First-principles data

Compound	Symmetry	System	Method	ΔEf [eV atom⁻¹]
ordered In0.5Ga0.5Bi	C2/m	-	r²SCAN+rVV10	0.1
γ-Y2Si2O7	P21/c	-	r2SCAN meta-GGA	-3.5
Ge8Se7S	P-1	-	r²SCAN+rVV10	-0.2
ZnxMg1−xGeO3 (x = 0.5)	R-3	statistically disordered mixed crystal	r2SCAN meta-GGA	-2.0